SevenNet-l3i5 (machine-learned potential) gives manganese aluminum (Pm-3m, cubic) (remark: without LO-TO splitting) a top zone-centre optical mode of 305 cm⁻¹.